DFT results

Calculations on Li2Ca (Fm-3m) with r²SCAN yield a magnetic moment of 0.00 μ_B/atom.

With r²SCAN, we obtain for Sc2Mn3Ru (P63/mmc) (remark: the magnetic order is undecided) a magnetic moment of 0.00 μ_B/atom.

Calculations on Ti3Co2PdSb3 (Imm2) with r²SCAN yield a density of 7.63 g cm⁻³, a formation energy ΔEcp relative to the most competing phases of 48 meV atom⁻¹, a cohesion energy of 4.52 eV atom⁻¹ and an electronic density of states at the Fermi level N(EF) of 0.66 per eV per atom.

Calculations on Mg2NiCo2O5 (P-1) with r2SCAN+U yield a magnetic moment of 0.60 μ_B/atom.

Calculations on Ba2SrTaO6 (P1) with PBEsol yield a magnetic moment of 0.00 μ_B/atom.

With PBE, we obtain for BaLa2PtO5 (P4/mbm) a magnetic moment of 0.00 μ_B/atom.

Calculations on KCuMoS4 (P4/nbm) with r²SCAN yield a calculated band gap of 0.87 eV.

Calculations on NaAgO (Cmme) with r²SCAN yield a density of 5.32 g cm⁻³, a formation energy ΔEcp relative to the most competing phases of 23 meV atom⁻¹ and a cohesion energy of 3.14 eV atom⁻¹.

With r2SCAN+rVV10, we obtain for lead bromoiodide (PbIBr) (Pnma) a bulk modulus K of 19 GPa.

Calculations on SrSm2BeO5 (Ama2) with r²SCAN (remark: 4f moments left out) yield a magnetic moment of 0.00 μ_B/atom.

With PBE, we obtain for Mg2Hf7Os3Rh6 (P-3m1) a volume of 16.9 Å^3/atom.

With r²SCAN, we obtain for PtAu (P63mc) a volume of 16.3 Å^3/atom.

With r²SCAN, we obtain for Na2CuF4 (I4/mmm) a density of 3.56 g cm⁻³, a formation energy ΔEcp relative to the most competing phases of 261 meV atom⁻¹, a cohesion energy of 3.62 eV atom⁻¹ and an electronic density of states at the Fermi level N(EF) of 0.51 per eV per atom.

With r²SCAN, we obtain for Nb2In2Pb13S3 (P-6m2) a volume of 27.2 Å^3/atom.

Calculations on Mn2CrHf2N5 (R3m) with r2SCAN+rVV10 yield a maximum local moment m_max of 3.58 μ_B, a spontaneous magnetization of 0.00 T and a lowest energy among non-FM spin configurations, referenced to FM of -309 meV per magnetic atom.

Calculations on KNi4F12 (R-3) with r2SCAN+U yield a formation energy per atom of -2.06 eV atom⁻¹.

Calculations on MnSbO4 (P2/c) with PBEsol yield a maximum local moment m_max of 3.05 μ_B, a spontaneous magnetization of 0.00 T, an absolute spin polarisation at the Fermi level of 0.0 % and a lowest energy among non-FM spin configurations, referenced to FM of -63 meV per magnetic atom.

Calculations on BaZnO2 (P3221) with HSE06 yield a calculated Eg^dir of 4.00 eV, a density of 5.79 g cm⁻³ and a formation energy ΔEcp relative to the most competing phases of -16 meV atom⁻¹.

Calculations on Ni6Sn2Si (P-62m) with r²SCAN yield a volume of 13.2 Å^3/atom.

Calculations on Zn7Mn2O9 (Cm) with r2SCAN+U yield a volume of 12.1 Å^3/atom.

With optB86b-vdW, we obtain for yttrium(III) fluoride (YF3) (P63/mmc) a density of 4.31 g cm⁻³ and a formation energy ΔEcp relative to the most competing phases of 357 meV atom⁻¹. When YF3 (Pnma) is measured, the density is 5.07 g/cm³.

Calculations on KNiRuO4 (P21/m) with r2SCAN+U yield a density of 4.47 g cm⁻³ and an electronic density of states at the Fermi level N(EF) of 0.06 per eV per atom.

Calculations on Ba2Zn3As2O2 (I4/mmm) with HSE06 yield a calculated Eg^dir of 1.15 eV.

With r²SCAN, we obtain for Mn5PtSn2 (P-4m2) a maximum local moment m_max of 4.01 μ_B, a spontaneous magnetization of 0.95 T, an absolute spin polarisation at the Fermi level of 25 % and a lowest energy among non-FM spin configurations, referenced to FM of -54 meV per magnetic atom.